First-principles data

Li2Ni2O3 in R-3m was studied in r²SCAN, where its largest atom-resolved magnetic moment equals 1.61 μ_B, its saturation magnetization equals 0.00 T and its lowest energy among non-FM spin configurations, referenced to FM equals -79 meV per magnetic atom.

Within r2SCAN+rVV10, LaZrBi in I4/mmm is found to have a largest atom-resolved magnetic moment of 0.21 μ_B, a saturation magnetization of 0.00 T, an absolute value of the spin polarization at EF of 0.0 % and a lowest energy among non-FM spin configurations, referenced to FM of -6 meV per magnetic atom.